Computed values

According to r2SCAN+rVV10, a loss peak (mostly the C-H stretch of CH bonded to two C and Ru) in the infrared difference spectrum (after less before, reacting groups only, field normal to the surface, 20 cm-1 line width) of the step O-Ru(EtCp)* + N2H4 → O-Ru(NHNH2)* + EtCpH (earlier: Ru(EtCp)(dmpd) binds at O-H and loses dmpd as Hdmpd; dmpd = 2,4-dimethylpentadienyl) on α-cristobalite SiO2(101) with 4.9 single silanols per nm² (1.6 nm² cell) (remark: such values missed their lab check in r2SCAN+rVV10; the product may have lower forms) has a ν̃_harm of 3213 cm^-1.